Calculated properties

amorphous LaAlO₃ with one added Ru atom (charge state +2, E_F at midgap, averaged over the lowest-energy site of each cell) was studied in DFT (r2SCAN) (remark: not checked against measurements; a learned potential made the glass), where its solution energy (against bulk Ru) equals 2.68 eV and its solution energy (against a free Ru atom) equals -3.59 eV.
An N atom (bonded to 2 C and Hf, and to Hf of the surface) of intact adsorbed Hf(NMe2)4 on amorphous HfO2 with 6.7 OH per nm² (coverage 0.84 per nm²) was studied in r2SCAN ΔSCF on r2SCAN+rVV10 geometries (remark: not checked against measurements; one small patch, and a learned potential made the glass; at best metastable, as a reacted form is lower; a bond of the surface opens), where its core-level N 1s binding-energy shift (relative to N bonded to 2 C and Hf in gaseous Hf(NMe2)4) equals -0.09 eV, its initial-state part of the N 1s shift (relative to N bonded to 2 C and Hf in gaseous Hf(NMe2)4) equals 0.79 eV and its final-state (screening) part of the N 1s shift (relative to N bonded to 2 C and Hf in gaseous Hf(NMe2)4) equals -0.88 eV.
the formation of the HfCl₂⁺/H⁻ ion pair in electron collisions with free HfHCl₂ molecules was studied in ωB97M-V//ωB97X-D3(BJ) (remark: not checked against measurements), where its thermochemical threshold energy at 0 K equals 9.82 eV.
The etch step (*O)SiCl3 + HF(g) → *OH + SiCl3F(g) (HF breaking the last Si-O back bond; once the site has reacted with 2 HCl) on OH-terminated amorphous SiO₂ (4.1 OH nm⁻²) (site: Si, initial bonds: O 1.61 Å, Cl 2.01 Å, Cl 2.03 Å, Cl 2.04 Å, bond broken: 1.61 Å, cell area: 1.45 nm²) was studied in HSE06-D3(BJ)//r2SCAN+rVV10 with a CCSD(T) cluster correction (remark: not checked against measurements; a better way to the gas may need less; one patch of a glass that a learned potential made; one site of one small amorphous model; the surface is metastable, as it has a lower form), where its desorption energy of the gaseous product equals 0.33 eV.
wurtzite-type AlN doped with calcium on 8.33% of the cation sites and oxygen on 8.33% of the anion sites (fully relaxed, single Al₄₄Ca₄N₄₄O₄ SQS) was studied in DFT (r2SCAN) (remark: the same calculation in r2SCAN+rVV10 missed its lab check), where its optical permittivity perpendicular to c equals 4.19 and its optical permittivity along c equals 4.36.
The initial uptake of tetrakis(ethylmethylamido)hafnium after the inhibitor pyridine (100 Pa; a full layer wherever it stays) on bare copper(111) versus amorphous SiO₂, OH coverage 4.1 nm⁻² (at 10 Pa precursor) was studied in transition-state theory on r2SCAN+rVV10 (no better than guessing on published processes) (remark: this method missed its lab check on sticking probabilities; first steps on ideal surfaces, not a film's selectivity; one patch of a glass that a learned potential made; the slab has a lower form; this approach missed its lab check on selectivity; uptake on Cu(111) is rough; uptake on SiO2 may be too high), where its log10 of the uptake rate on Cu(111) over that on SiO2 (150 °C) equals -30.4, its log10 of the uptake rate on Cu(111) over that on SiO2 (250 °C) equals -26.2 and its log10 of the uptake rate on Cu(111) over that on SiO2 (350 °C) equals 0.0.
Within r2SCAN+rVV10, a single Co adatom on uncoated GaN(101̄0) (remark: this method missed its lab check on barriers; functionals disagree on its spin) is found to have a hopping diffusion barrier in the second easiest direction of 1.271 eV.
Within B3LYP-D4/C-PCM, the transition state in the aqueous cleavage of the Si-O bond of Si(CH3)3-OSi(OH)3 (a cluster model of a silylated oxide or low-k film) by NH3 (3 further explicit waters, etchant at 1 mol/L, direct path with no adduct; at this point: Si-N forms and Si-O breaks) is found to have a Si-O distance (bond to the leaving group) of 2.819 Å, a magnitude of the imaginary frequency of 60 cm-1, a Si-N distance (forming bond) of 1.919 Å and an angle between the forming bond and the bond to the leaving group of 178 degrees.